r2SCAN+rVV10 predicts that the reaction Si-O + H2O → Si-OH + H-O of one molecule with one Si-O bond in ordinary-density a-SiO2 constructed with a bond-switching algorithm (one representative site, d(Si–O) = 1.61 Å, ∠Si–O–Si = 166°, attacked Si bound to 4 O, leaving O to 2 Si) (remark: not checked against measurements; the glass is a bond-switching model) has an encounter complex energy relative to the infinitely separated molecule and glass of -0.41 eV.
ωB97M-V//PBE0-D3(BJ) predicts that the gas-phase reaction Ta(NtBu)(NEtMe)3 + HF → Ta(NtBu)F(NEtMe)2 + HNEtMe (remark: not checked against measurements; the reactants first form a complex; the barrier from the reactants' complex may be much higher) has a one-step activation enthalpy at 298 K relative to the separated reactants of -34.3 kJ mol⁻¹, a Δ‡G (one step, 298 K, 1 bar, from separated reactants) of 13 kJ mol⁻¹, a Δ‡G (one step, 500 K, 1 bar, from separated reactants) of 45 kJ mol⁻¹ and a Δ‡G (one step, 700 K, 1 bar, from separated reactants) of 78 kJ mol⁻¹.
rev-vdW-DF2 predicts that the loss of one I atom from adsorbed MoO2I to the Mo(321) surface, leaving MoO2* and I* has a breaking Mo-I bond distance at the TS of 3.26 Å, a rigid-slab imaginary frequency at the first-order saddle point, given as a positive number of 38 cm^-1, a net atomic Bader charges summed over the adsorbate in the transition state of -1.95 e and a ZPE correction to the forward barrier of 0.00 eV.
HSE06 gives a single water molecule incorporated molecularly or as two hydroxyl groups in amorphous indium gallium zinc oxide (In:Ga:Zn = 2:1:2) (at a site beside a void where it rests at charge 0 as two hydroxyls, with O bonded to Zn at 1.90 Å, In at 2.18 Å, and O bonded to Zn at 2.06 Å, Zn at 2.16 Å, Zn at 2.22 Å) (remark: a learned potential made the glass; not checked against measurements, and a related check on crystals missed; one site in one model; includes a lasting rearrangement of the glass) an energy of the hydroxyl pair with respect to the undissociated molecule of -0.19 eV.